Formula & Symmetry & Case & Functional & Result \\
\hline
Ba5La3S8 & R-3m & - & WC & DOS within ~0.4 eV of E_F 0.330 states/eV per atom \\
Cd3Zn2S3Te2(010) surface & Cm & 8.3 Å slab & vdW-DF2 & conduction band minimum below the vacuum level 4.43 eV \\
CaInVF6 & P312 & Ne(i)⁰, supercell size: 27 atoms & hybrid DFT (HSE06) & computed highest occupied to lowest unoccupied eigenvalue gap 3.237 eV; M_tot per cell 6 μ_B; maximum local spin moment 1.633 μ_B \\
Ga4AlP4As & I-4m2 & Al(P)⁰ (next to 2 Al and 2 Ga), 50 atoms per supercell, pure elements as reference & DFT-PBEsol & defect formation enthalpy ΔH_f 3.78 eV \\
bcc Fe & Im-3m & Ta substituting for Fe, 6.25% Ta & DFT (r2SCAN) & DOS within ~0.4 eV of E_F 0.697 states/eV per atom; spin polarisation near the Fermi level -30.03 %; M_tot per cell 35.08 μ_B; maximum local spin moment 2.705 μ_B \\
InGaSe2 & R3m & Al substituting for Ga (site 1 of 2), 1 in 8 & rev-vdW-DF2 & computed maximum bandgap in the neighbourhood of the Fermi energy 0.338 eV; computed highest occupied to lowest unoccupied eigenvalue gap 0.338 eV \\
SnGeSiO6 & P312 & - & DFT-PBEsol & atomic volume 9.7 Å³/atom \\
MgLaNi2As2 & C2/m & Pb(Mg), sublattice concentration 1/4 & PET-OMat-S (machine-learned potential) & ΔE_sub 2.35 eV \\
Sn2SSe & R3m & Va(S)⁰, supercell size: 28 atoms & r2SCAN+rVV10 & mean outward displacement of first-shell atoms from the defect site -0.176 angstrom; maximum atomic displacement in the host lattice 0.177 angstrom \\
beta-NiMn & - & Sn(Mn), sublattice concentration 1/16 & DFT-PBEsol & DOS within ~0.4 eV of E_F 0.819 states/eV per atom; spin polarisation near the Fermi level -39.60 %; maximum local spin moment 3.449 μ_B \\
Pd8Cd3Ga & P1 & - & PET-OMat-S (machine-learned potential) & bulk modulus K 124 GPa \\
Sr2Sb2Te & I4/mmm & (101) surface, 16.6 Å film & PBEsol+D3(BJ) & work function φ 2.75 eV \\
HfRhCuZn & F-43m & Nb(Hf), sublattice concentration 1/8 & DFT (r2SCAN) & ΔE_sub 0.92 eV \\
SnS2 & R-3m & Hf(Sn) (site 2 of 2), sublattice concentration 1/12 & r2SCAN+D3(BJ) & ΔE_sub -3.30 eV \\
La2GaN3(001) surface & C2/c & 11.9 Å slab & DFT-PBEsol & conduction band minimum below the vacuum level 2.43 eV \\
Ag7Al & P-1 & B(i)⁰, supercell size: 24 atoms & DFT (r2SCAN) & maximum atomic displacement in the host lattice 0.271 angstrom \\